ωB97M-V//ωB97X-D3(BJ) run on gas-phase reaction of cobalt acetylacetonate, Co(acac)2, with OH to form Co(CH3C(O)CHC(CH2)O)(acac) and H2O, acac: acetylacetonate (remark: this method missed its lab check on activation energies) finished: activation enthalpy at 298 K (from separated reactants, quintet path) = -3.0 kJ/mol
PW6B95-D3(BJ)//ωB97X-D3(BJ) run on gas-phase ligand exchange between Ni(TMEDA)Cl2 and SiH(CH3)3 to give NiH(TMEDA)Cl and SiCl(CH3)3, tmeda: tetramethylethylenediamine (remark: not checked against measurements) finished: activation enthalpy at 298 K (from separated reactants, triplet path) = 75.2 kJ/mol
ωB97M-V//ωB97X-D3(BJ) run on the gas-phase silylation Ni(CH2CHCH2)Cp + SiHCl3 → Ni(SiCl3)Cp + CH3CHCH2 (remark: not checked against measurements; part of the path wasn't followed, so the barrier may be higher) finished: activation enthalpy at 298 K (from separated reactants, singlet path) = 53.1 kJ/mol
ωB97M-V//ωB97X-D3(BJ) run on gas-phase ligand-exchange reaction Ti(CH3)Cl3 + Zn(C2H5)2 → Ti(C2H5)Cl3 + Zn(C2H5)(CH3) (remark: not checked against measurements; a lower saddle may exist) finished: activation enthalpy at 298 K (from separated reactants, singlet path) = 20.6 kJ/mol
r²SCAN-D4//ωB97X-D3(BJ) run on the gas-phase protolysis B(CH3)2(NH2) + NH3 → B(CH3)(NH2)2 + CH4 (remark: the same calculation in ωB97M-V missed its lab check on activation energies) finished: activation enthalpy at 298 K (from separated reactants, singlet path) = 152.3 kJ/mol
PBE0-D3(BJ)//ωB97X-D3(BJ) run on the gas-phase protolysis IrCl3 + HN(CH3)2 → Ir(N(CH3)2)Cl2 + HCl (remark: the same calculation in ωB97M-V missed its lab check on activation energies; strong spin-orbit coupling is left out) finished: activation enthalpy at 298 K (from separated reactants, singlet path) = -0.6 kJ/mol
r²SCAN-D4//ωB97X-D3(BJ) run on reaction of Ta(CH3O)3Cl2 with CH3OH to form Ta(CH3O)4Cl and HCl in the gas phase (remark: the same calculation in ωB97M-V missed its lab check on activation energies; the saddle lies below the separated products) finished: activation enthalpy at 298 K (from separated reactants, singlet path) = -17.0 kJ/mol
ωB97M-V//ωB97X-D3(BJ) run on the gas-phase abstraction Cu(P(CH3)3)(acac) + O → Cu(CH3C(O)CHC(CH2)O)(P(CH3)3) + OH, acac: acetylacetonate (remark: this method missed its lab check on activation energies; the saddle lies below the separated products) finished: activation enthalpy at 298 K (from separated reactants, triplet path) = -36.2 kJ/mol
r²SCAN-D4//ωB97X-D3(BJ) run on reaction of Ga(C2H5)2I with HI to form Ga(C2H5)I2 and C2H6 in the gas phase (remark: the same calculation in ωB97M-V missed its lab check on activation energies) finished: activation enthalpy at 298 K (from separated reactants, singlet path) = 9.2 kJ/mol
r²SCAN-D4//ωB97X-D3(BJ) run on vapor-phase conversion of Rh(CH2CHCH2)(CO) into Rh(CH2CHCH2)(SiH2Cl)Cl(CO) via SiH2Cl2 oxidative addition (remark: the same calculation in ωB97M-V missed its lab check on activation energies; part of the path wasn't followed, so the barrier may be higher; a lower saddle may exist) finished: activation enthalpy at 298 K (from separated reactants, singlet path) = -70.9 kJ/mol
r²SCAN-D4//ωB97X-D3(BJ) run on the gas-phase protolysis Sn(CH3)(NH2)3 + NH3 → Sn(NH2)4 + CH4 (remark: the same calculation in ωB97M-V missed its lab check on activation energies) finished: activation enthalpy at 298 K (from separated reactants, singlet path) = 129.8 kJ/mol
r²SCAN-D4//ωB97X-D3(BJ) run on the gas-phase abstraction Zn(C2H5)2 + O → Zn(CH3CH)(C2H5) + OH (remark: the same calculation in ωB97M-V missed its lab check on activation energies; the saddle lies below the separated products) finished: activation enthalpy at 298 K (from separated reactants, triplet path) = -148.3 kJ/mol
PW6B95-D3(BJ)//ωB97X-D3(BJ) run on gas-phase formation of Ni(SiHCl2)Cl and HCl from NiCl2 and SiH2Cl2 by silylation (remark: not checked against measurements) finished: activation enthalpy at 298 K (from separated reactants, triplet path) = 98.4 kJ/mol
PW6B95-D3(BJ)//ωB97X-D3(BJ) run on gas-phase reaction MoH2Cp2 + Si(OCH3)(OSiH3)3 → MoH2(CH3O)Cp + Si(OSiH3)3(cyclo[CHCHCHCHCH]), second reactant: a molecular model of a methoxy group; surface modeled: silica (remark: not checked against measurements; the saddle lies below the separated products) finished: activation enthalpy at 298 K (from separated reactants, singlet path) = 194.7 kJ/mol
r²SCAN-D4//ωB97X-D3(BJ) run on reaction of RhClF5 with HCl to form RhCl2F4 and HF in the gas phase (remark: the same calculation in ωB97M-V missed its lab check on activation energies) finished: activation enthalpy at 298 K (from separated reactants, quartet path) = 22.2 kJ/mol
PW6B95-D3(BJ)//ωB97X-D3(BJ) run on reaction of RuOF4 with CH3OH to form RuO(CH3O)F3 and HF in the gas phase (remark: the same calculation in ωB97M-V missed its lab check on activation energies) finished: activation enthalpy at 298 K (from separated reactants, singlet path) = -7.1 kJ/mol